Computed values

- Na<sub>2</sub>NiCrF<sub>7</sub> (space group Imma): GGA-PBEsol (remark: doubtful) directionally averaged hole effective mass (harmonic mean) 5.957 m0
- YAgTeS (space group Cmm2): BEEF-vdW (remark: doubtful) directionally averaged hole effective mass (harmonic mean) 0.333 m0
- SrBiSe2F (space group P4/nmm), sheet, 2 layers: rVV10 directionally averaged hole effective mass (harmonic mean) 0.141 m0
- CdZn2STe2 (space group P3m1): r²SCAN directionally averaged hole effective mass (harmonic mean) 0.252 m0
- Fr<sub>2</sub>RbLuF<sub>6</sub> (space group Fm-3m): r²SCAN (remark: doubtful: two programs disagree under PBEsol) directionally averaged hole effective mass (harmonic mean) 8.407 m0
- Cd4Te2SSe (space group Cm): r²SCAN directionally averaged hole effective mass (harmonic mean) 0.287 m0, E<sub>mix</sub> (ref. Cd<sub>4</sub>S<sub>3</sub>Se and Cd<sub>4</sub>Te<sub>3</sub>Se, both Cm) 19.76 meV/atom
- BaSrSO (space group I-4m2): r²SCAN+rVV10 directionally averaged hole effective mass (harmonic mean) 0.702 m0
- Na<sub>6</sub>LaLuAs<sub>4</sub> (space group C2/m): PBEsol+D3(BJ) directionally averaged hole effective mass (harmonic mean) 0.513 m0
- CdPSe<sub>2</sub>S (space group C2/m): HSE06+D3 (remark: doubtful) directionally averaged hole effective mass (harmonic mean) 0.707 m0
- Mg<sub>2</sub>Zn<sub>3</sub>Se<sub>5</sub> (space group I-4m2): GGA-PBEsol directionally averaged hole effective mass (harmonic mean) 0.326 m0, shear modulus (VRH average) 21.35 GPa, aggregate Young's modulus Y (VRH) 56.96 GPa, elastic constant C<sub>11</sub> 93.83 GPa, elastic constant C<sub>12</sub> 28.71 GPa
- Sr<sub>2</sub>AgSbO<sub>6</sub> (space group I4/m): TM directionally averaged hole effective mass (harmonic mean) 1.045 m0
- InRhBr<sub>6</sub> (space group C2): sX-LDA (remark: doubtful) directionally averaged hole effective mass (harmonic mean) 2.270 m0